We ran PET-OMAD-S (machine-learned potential) on SnGe8Si3 (P3m1) and found that its mean atomic volume is 22.9 A^3/atom.
When ScGe2 (Cmcm) (+2% biaxial strain in the (001) plane, other dimensions held) is calculated with PBEsol, the DOS within ~0.2 eV of EF is 0.414 states/eV per atom, the strain energy is 8.616 meV atom⁻¹ and the average in-plane normal stress (+ tensile, − compressive) is 3.633 GPa.